Simulation summary

According to r²SCAN, the (100) surface plane of UPd2Ge2 [I4/mmm] (6.1 Å thin film) (remark: not the ground state) has a density of states within about 0.2 eV of the Fermi level of 0.724 states/eV per atom, a spin polarisation near the Fermi level of 26.58 % and a largest spin moment on one atom of 2.847 μB.
According to PBEsol, the (110) surface plane of Ag5Al4 [I4/mmm] (12.3 Å thin film) (remark: doubtful) has a density of states within about 0.2 eV of the Fermi level of 0.308 states/eV per atom.
At the LDA level, a (010) slab of MgZrNi2 (thickness: approx. 10 Å, indexing: ordered cell, substitution: In for outermost Mg) shows a density of states within about 0.2 eV of the Fermi level of 0.785 states/eV per atom.
At the r2SCAN+rVV10 level, the (11-20) surface plane of Be2Hf [P6/mmm] (5.7 Å thin film) shows a density of states within about 0.2 eV of the Fermi level of 0.803 states/eV per atom.
According to r2SCAN+rVV10, the (11-20) surface plane of Ni3AuSn6 [R-3m] (6.4 Å thin film) has a density of states within about 0.2 eV of the Fermi level of 0.569 states/eV per atom.
At the HSE06 level, Ta4NbW [P4/mmm] shows a density of states within about 0.2 eV of the Fermi level of 0.931 states/eV per atom.
At the r²SCAN level, the (110) surface of La4AgAl [P4/mmm] (10.9 Å film) shows a density of states within about 0.2 eV of the Fermi level of 1.191 states/eV per atom.
According to PBEsol, the (110) surface of CoSn4 [I41/acd] (8.7 Å film) has a density of states within about 0.2 eV of the Fermi level of 0.484 states/eV per atom.
At the WC level, the (110) surface plane of Sc2AsSb [P4/mmm] (8.4 Å thin film) shows a density of states within about 0.2 eV of the Fermi level of 0.152 states/eV per atom.
At the PBEsol level, MnAg3Se4 [I-42m] shows a density of states within about 0.2 eV of the Fermi level of 0.461 states/eV per atom, a spin polarisation near the Fermi level of 67.21 %, a shear modulus (Hill average) of 6.39 GPa, a Young's modulus (Hill average) of 18.52 GPa, an elastic constant C11 of 72.55 GPa and an elastic constant C12 of 60.73 GPa.
At the r2SCAN+SOC level, the (110) surface plane of CdSn3Se4 [P4/mmm] (14.7 Å thin film) shows a density of states within about 0.2 eV of the Fermi level of 0.048 states/eV per atom.
At the MS-PBEl level, the (100) surface plane of Ta2Si [Pnma] (13.4 Å thin film) shows a density of states within about 0.2 eV of the Fermi level of 0.562 states/eV per atom.